Simulation summary

Compound; System; Functional; Remark; Thermochemical threshold energy at 0 K [eV]
gas-phase dissociative electron attachment e⁻ + PH2(tBu) → PH(tBu)⁻ + H; -; PBE0-D3(BJ)//ωB97X-D3(BJ); not checked against measurements; 2.35
gas-phase dissociative electron attachment e⁻ + InMe2(NMe2) → InMe(NMe2) + CH3⁻; -; ωB97M-V//ωB97X-D3(BJ); not checked against measurements; 2.73
gas-phase DEA reaction CoCl2(AsH3) + e⁻ → CoCl(AsH3) + Cl⁻; -; B2GP-PLYP-D3(BJ)//ωB97X-D3(BJ); not checked against measurements; -0.35
the gas-phase dissociative electron attachment e⁻ + CHFClI → CFClI⁻ + H; -; PBE0-D3(BJ)//ωB97X-D3(BJ); not checked against measurements; 1.72
gas-phase dissociative ionization e⁻ + AlMe(iBu) → AlMe + iBu⁺ (rearranged) + 2 e⁻; -; r2SCAN-D4//ωB97X-D3(BJ); not checked against measurements; 8.29
dissociative (e,2e) reaction of gas-phase NbOBr leading to neutral NbO and the Br⁺ ion; -; ωB97M-V//ωB97X-D3(BJ); not checked against measurements; 15.58
polar dissociation CF3COOH + e⁻ → H⁻ + CF3CO2⁺ (weakly associated fragments) + e⁻ in the gas phase; parent molecule: trifluoroacetic acid; r2SCAN-D4//ωB97X-D3(BJ); not checked against measurements; 11.49
the gas-phase dissociative electron attachment e⁻ + SiFBr3 → SiBr3 + F⁻; -; ωB97M-V//ωB97X-D3(BJ); not checked against measurements; 3.09
formation of the GaH(NH2)⁺/H⁻ ion pair in electron collisions with free GaH2(NH2) molecules; -; CCSD(T)//ωB97X-D3(BJ); not checked against measurements; 9.60
the gas-phase dissociative electron attachment e⁻ + HNEtMe → NHEt⁻ + CH3; parent molecule: ethylmethylamine; ωB97M-V//ωB97X-D3(BJ); not checked against measurements; 2.90
Br-atom loss on electron ionization of gaseous SnBrI (products: SnI⁺ + Br + 2 e⁻); -; B2GP-PLYP-D3(BJ)//ωB97X-D3(BJ); not checked against measurements; 10.24
gas-phase dissociative ionization e⁻ + Zr(NH2)(NMe2)2 → Zr(NH2)(NMe2) + NMe2⁺ + 2 e⁻; -; ωB97M-V//ωB97X-D3(BJ); "not checked against measurements; a ground state's spin is unsure; spin-contaminated; the ion is taken intact, though it has a lower isomer"; 12.75
gas-phase ion-pair formation e⁻ + SiMe3(NEt2) → SiMe3⁻ + NEt2⁺ (rearranged) + e⁻; -; PBE0-D3(BJ)//ωB97X-D3(BJ); not checked against measurements; 8.25
the gas-phase dissociative ionization e⁻ + AlCl(OMe) → AlCl⁺ + OCH3 + 2 e⁻; -; ωB97M-V//ωB97X-D3(BJ); not checked against measurements; 11.86
gas-phase dissociative ionization e⁻ + GaMe2(OH) → GaMe(OH)⁺ + CH3 + 2 e⁻; -; CCSD(T)//ωB97X-D3(BJ); not checked against measurements; 9.96
gas-phase dissociative electron attachment e⁻ + ZrCpCl3 → ZrCl3 + Cp⁻; -; ωB97M-V//ωB97X-D3(BJ); not checked against measurements; 2.44